HSE06 on r²SCAN geometries predicts that an O atom (bonded to 4 In; 2.86 Å from the defect) at an O vacancy (charge 0; the missing O was bonded to 3 In and 1 Ga; nearest metals In at 1.7 Å, Ga at 1.8 Å, In at 2.2 Å, In at 2.6 Å and Ga at 3.0 Å) in a-In-Ga-O (cation ratio In:Ga = 1:1) (remark: such values missed their lab check; a learned potential made the glass) has a ¹⁷O quadrupole coupling C_Q (eQV_zz/h) of -3.47 MHz.
r²SCAN gives an O atom (bonded to 1 In and 3 Zn; 3.56 Å from the defect) at interstitial H (charge -1; as a hydroxyl; nearest metals Zn at 2.5 Å, Zn at 2.6 Å, Zn at 2.7 Å, Zn at 2.7 Å and In at 2.9 Å) in amorphous In-Zn oxide (In:Zn = 1:3) (remark: such values missed their lab check; a learned potential made the glass; it may ionize in a larger cell; metals trap two of the electrons, and in HSE06 such forms are almost never as stable as charge +1; includes a lasting rearrangement of the glass) a ¹⁷O quadrupole coupling C_Q (eQV_zz/h) of 2.51 MHz and a quadrupolar asymmetry parameter ηQ of 0.43.
LAK on r²SCAN geometries predicts that an O atom (bonded to 3 In and 1 Ga; 3.99 Å from the defect) at an O vacancy with one H 2.1 Å away (charge -1; as H on metal; the missing O was bonded to 3 In and 1 Zn; the metals nearest to the vacant site are In at 1.6 Å, In at 1.8 Å, Zn at 2.4 Å, In at 2.8 Å and In at 3.5 Å) in amorphous multicomponent oxide with In, Ga and Zn cations in a mole ratio of 10:1:1 (remark: such values missed their lab check; a learned potential made the glass; it may ionize in a larger cell; metals trap two of the electrons, and in HSE06 such forms are almost never as stable as charge +1) has a ¹⁷O quadrupole coupling C_Q (eQV_zz/h) of -2.37 MHz.
HSE06 on r²SCAN geometries predicts that an O atom (bonded to 4 In; 3.65 Å from the defect) at interstitial H (charge -1; as a hydroxyl; nearest metals Zn at 2.5 Å, In at 2.5 Å, In at 2.7 Å, In at 2.8 Å and In at 3.0 Å) in amorphous In-Ga-Zn oxide (In:Ga:Zn = 4:1:1) (remark: such values missed their lab check; a learned potential made the glass; metals trap two of the electrons, and in HSE06 such forms are almost never as stable as charge +1; includes a lasting rearrangement of the glass; the sign means little, as η is near 1) has a ¹⁷O quadrupole coupling C_Q (eQV_zz/h) of 1.11 MHz.
HSE06 on r²SCAN geometries gives an O atom (of a hydroxyl; neighbours Zn at 2.08 Å (which has 4 O), Zn at 2.21 Å (3 O), Zn at 2.24 Å (5 O); H at 0.969 Å; 0.97 Å from the defect) at interstitial H (charge -1; as a hydroxyl; nearest metals Zn at 2.3 Å, Zn at 2.4 Å, Zn at 2.6 Å, Zn at 2.7 Å and Ga at 3.0 Å) in a-Ga-Zn-O (cation ratio Ga:Zn = 1:2) (remark: such values missed their lab check; a learned potential made the glass; metals trap two of the electrons, and in HSE06 such forms are almost never as stable as charge +1; includes a lasting rearrangement of the glass) a ¹⁷O quadrupole coupling C_Q (eQV_zz/h) of -6.66 MHz and a quadrupolar asymmetry parameter ηQ of 0.26.
r²SCAN predicts that an O atom (bonded to 4 Zn; 3.58 Å from the defect) at interstitial H (charge -1; as a hydroxyl; nearest metals Zn at 2.4 Å, Zn at 2.5 Å, Zn at 2.7 Å, Zn at 2.8 Å and In at 2.8 Å) in a-In-Zn-O (cation ratio In:Zn = 1:5) (remark: such values missed their lab check; a learned potential made the glass; it may ionize in a larger cell; metals trap two of the electrons, and in HSE06 such forms are almost never as stable as charge +1; includes a lasting rearrangement of the glass) has a ¹⁷O quadrupole coupling C_Q (eQV_zz/h) of 3.76 MHz and a quadrupolar asymmetry parameter ηQ of 0.48.
r²SCAN with semicore states gives an O atom (bonded to 1 In and 3 Zn at 1.96 to 2.16 Å) in amorphous multicomponent oxide with In, Ga and Zn cations in a mole ratio of 2:1:2 (melt-quench model no. 6, without defects) (remark: such values missed their lab check; a learned potential made the glass) a ¹⁷O quadrupole coupling C_Q (eQV_zz/h) of 3.27 MHz.
HSE06 on r²SCAN geometries predicts that an O atom (bonded to 1 Ga and 3 Zn; to 2 Ga and 3 Zn without the defect; 2.32 Å from the defect) at an O vacancy holding two H (charge +2; as one H on metal and a hydroxyl; the missing O was bonded to 2 Ga and 2 Zn; nearest metals Ga at 1.9 Å, Zn at 1.9 Å, Ga at 2.4 Å, Zn at 2.5 Å and Zn at 3.3 Å) in amorphous Ga-Zn oxide (Ga:Zn = 2:1) (remark: such values missed their lab check; a learned potential made the glass) has a ¹⁷O quadrupole coupling C_Q (eQV_zz/h) of -3.46 MHz.
LAK on r²SCAN geometries gives an O atom (bonded to 1 In, 1 Ga and 1 Zn; 3.07 Å from the defect) at an O vacancy with one H 2.2 Å away (charge -1; as H on metal; the missing O was bonded to 1 Ga and 2 Zn; the metals nearest to the vacant site are Zn at 1.6 Å, Ga at 1.7 Å, Zn at 1.7 Å, Zn at 2.7 Å and Zn at 3.3 Å) in amorphous InGaZnO4 (remark: such values missed their lab check; a learned potential made the glass; it may ionize in a larger cell; metals trap two of the electrons, and in HSE06 such forms are almost never as stable as charge +1) a ¹⁷O quadrupole coupling C_Q (eQV_zz/h) of 4.83 MHz.
r²SCAN predicts that an O atom (bonded to 3 Ga; 3.57 Å from the defect) at an O vacancy (charge 0; the missing O was bonded to 1 In, 1 Ga and 2 Zn; nearest metals Zn at 1.6 Å, Zn at 1.7 Å, In at 2.2 Å, Ga at 2.4 Å and Zn at 2.8 Å) in amorphous multicomponent oxide with In, Ga and Zn cations in a mole ratio of 1:3:6 (remark: such values missed their lab check; a learned potential made the glass) has a ¹⁷O quadrupole coupling C_Q (eQV_zz/h) of 4.48 MHz and a quadrupolar asymmetry parameter ηQ of 0.75.
HSE06 on r²SCAN geometries predicts that an O atom (bonded to 3 Ga; 3.06 Å from the defect) (the higher in coupling of 2 such) at an O vacancy (charge 0; the missing O was bonded to 1 In and 2 Ga; nearest metals In at 1.8 Å, Ga at 1.8 Å, Ga at 3.0 Å, Ga at 3.1 Å and Ga at 3.5 Å) in amorphous In-Ga oxide (In:Ga = 1:5) (remark: such values missed their lab check; a learned potential made the glass) has a ¹⁷O quadrupole coupling C_Q (eQV_zz/h) of 5.39 MHz.
LAK on r²SCAN geometries predicts that an O atom (bonded to 3 In; 3.31 Å from the defect) at an O vacancy (charge +2; the missing O was bonded to 1 In and 2 Ga; nearest metals Ga at 2.6 Å, In at 2.7 Å, In at 2.9 Å, Ga at 2.9 Å and Ga at 3.5 Å) in amorphous In-Ga oxide (In:Ga = 2:1) (remark: such values missed their lab check; a learned potential made the glass; includes a lasting rearrangement of the glass) has a ¹⁷O quadrupole coupling C_Q (eQV_zz/h) of 4.77 MHz.
LAK on r²SCAN geometries gives an O atom (bonded to 1 In and 3 Zn at 1.95 to 2.14 Å) in a-In-Zn-O (cation ratio In:Zn = 1:1) (melt-quench model no. 7, without defects) (remark: such values missed their lab check; a learned potential made the glass) a ¹⁷O quadrupole coupling C_Q (eQV_zz/h) of -2.84 MHz.
LAK on r²SCAN geometries predicts that an O atom (bonded to 4 Ga; to 3 Ga without the defect; 2.31 Å from the defect) at interstitial H (charge -1; as H on metal; nearest metals Ga at 1.5 Å, Ga at 1.9 Å, Ga at 2.8 Å, In at 3.0 Å and Ga at 3.1 Å) in a-In-Ga-O (cation ratio In:Ga = 1:2) (remark: such values missed their lab check; a learned potential made the glass; usually not the lowest form at this charge) has a ¹⁷O quadrupole coupling C_Q (eQV_zz/h) of 4.11 MHz.
HSE06 on r²SCAN geometries predicts that an O atom (bonded to 3 In and 1 Ga; 2.56 Å from the defect) at interstitial H (charge +1; as a hydroxyl; nearest metals In at 2.6 Å, Ga at 2.6 Å, Ga at 2.7 Å, In at 2.9 Å and In at 2.9 Å) in amorphous In-Ga oxide (In:Ga = 3:1) (remark: such values missed their lab check; a learned potential made the glass) has a ¹⁷O quadrupole coupling C_Q (eQV_zz/h) of 2.99 MHz.
HSE06 on r²SCAN geometries predicts that an O atom (neighbours Ga at 1.81 Å (which has 4 O), Ga at 1.82 Å (4 O), Zn at 2.10 Å (4 O); 2.58 Å from the defect) at interstitial H (charge -1; as H on metal; nearest metals Zn at 1.7 Å, Zn at 1.7 Å, Ga at 3.1 Å, Ga at 3.2 Å and Ga at 3.4 Å) in amorphous Ga-Zn oxide (Ga:Zn = 1:1) (remark: such values missed their lab check; a learned potential made the glass; usually not the lowest form at this charge) has a ¹⁷O quadrupole coupling C_Q (eQV_zz/h) of 5.84 MHz and a quadrupolar asymmetry parameter ηQ of 0.20.
LAK on r²SCAN geometries predicts that an O atom (bonded to 4 In at 2.20 to 2.25 Å) in a-In-Zn-O (cation ratio In:Zn = 5:1) (melt-quench model no. 3, without defects) (remark: such values missed their lab check; a learned potential made the glass) has a ¹⁷O quadrupole coupling C_Q (eQV_zz/h) of -2.33 MHz.
LAK on r²SCAN geometries predicts that an O atom (bonded to 2 Ga and 2 Zn at 1.85 to 2.35 Å) in a-Ga-Zn-O (cation ratio Ga:Zn = 1:5) (melt-quench model no. 4, without defects) (remark: such values missed their lab check; a learned potential made the glass; the sign means little, as η is near 1) has a ¹⁷O quadrupole coupling C_Q (eQV_zz/h) of -3.88 MHz.
r²SCAN predicts that an O atom (bonded to 1 In and 2 Ga; to 2 Ga and 1 Zn without the defect; 2.51 Å from the defect) at an O vacancy (charge +2; the missing O was bonded to 1 In and 2 Ga; nearest metals Ga at 2.1 Å, In at 2.1 Å, Ga at 2.6 Å, Ga at 3.0 Å and In at 3.5 Å) in amorphous multicomponent oxide with In, Ga and Zn cations in a mole ratio of 1:4:1 (remark: such values missed their lab check; a learned potential made the glass) has a ¹⁷O quadrupole coupling C_Q (eQV_zz/h) of -4.04 MHz and a quadrupolar asymmetry parameter ηQ of 0.85.
r²SCAN predicts that an O atom (bonded to 1 In, 2 Ga and 1 Zn; to 2 In, 1 Ga and 1 Zn without the defect; 2.36 Å from the defect) at an O vacancy with one H 3.9 Å away (charge -1; as H on metal; the missing O was bonded to 1 In and 2 Ga; the metals nearest to the vacant site are In at 1.4 Å, Ga at 1.7 Å, Zn at 2.2 Å, Ga at 2.8 Å and Zn at 3.6 Å) in amorphous multicomponent oxide with In, Ga and Zn cations in a mole ratio of 1:2:1 (remark: such values missed their lab check; a learned potential made the glass; metals trap two of the electrons, and in HSE06 such forms are almost never as stable as charge +1; the sign means little, as η is near 1) has a ¹⁷O quadrupole coupling C_Q (eQV_zz/h) of -4.28 MHz and a quadrupolar asymmetry parameter ηQ of 0.98.
LAK on r²SCAN geometries gives an O atom (bonded to 1 In, 1 Ga and 2 Zn at 1.93 to 2.22 Å) in amorphous In-Ga-Zn oxide (In:Ga:Zn = 1:3:2) (defect-free, quenched sample 6) (remark: such values missed their lab check; a learned potential made the glass) a ¹⁷O quadrupole coupling C_Q (eQV_zz/h) of -2.76 MHz.
r²SCAN gives an O atom (bonded to 3 In and 1 Ga; to 3 In and 1 Zn without the defect; 2.94 Å from the defect) at interstitial H (charge -1; as a hydroxyl; nearest metals In at 2.3 Å, Zn at 2.3 Å, Zn at 2.6 Å, In at 2.7 Å and In at 2.8 Å) in amorphous In-Ga-Zn oxide (In:Ga:Zn = 3:1:1) (remark: such values missed their lab check; a learned potential made the glass; it may ionize in a larger cell; metals trap two of the electrons, and in HSE06 such forms are almost never as stable as charge +1) a ¹⁷O quadrupole coupling C_Q (eQV_zz/h) of -3.11 MHz and a quadrupolar asymmetry parameter ηQ of 0.80.
r²SCAN predicts that an O atom (bonded to 2 In and 1 Zn; to 2 In and 2 Zn without the defect; 2.73 Å from the defect) at an O vacancy with one H 2.5 Å away (charge -1; as H on metal; the missing O was bonded to 2 In and 2 Zn; the metals nearest to the vacant site are In at 1.6 Å, In at 1.9 Å, In at 2.5 Å, Zn at 2.5 Å and Zn at 2.8 Å) in amorphous multicomponent oxide with In, Ga and Zn cations in a mole ratio of 5:1:6 (remark: such values missed their lab check; a learned potential made the glass; it may ionize in a larger cell; metals trap two of the electrons, and in HSE06 such forms are almost never as stable as charge +1; includes a lasting rearrangement of the glass) has a ¹⁷O quadrupole coupling C_Q (eQV_zz/h) of 2.52 MHz and a quadrupolar asymmetry parameter ηQ of 0.40.
r²SCAN predicts that an O atom (bonded to 1 In and 3 Zn; 2.68 Å from the defect) at an O vacancy holding two H (charge +2; as one H on metal and a hydroxyl; the missing O was bonded to 1 In and 3 Zn; nearest metals Zn at 1.9 Å, Zn at 2.0 Å, In at 2.2 Å, Zn at 2.2 Å and Zn at 2.8 Å) in a-In-Zn-O (cation ratio In:Zn = 1:2) (remark: such values missed their lab check; a learned potential made the glass) has a ¹⁷O quadrupole coupling C_Q (eQV_zz/h) of -2.43 MHz and a quadrupolar asymmetry parameter ηQ of 0.25.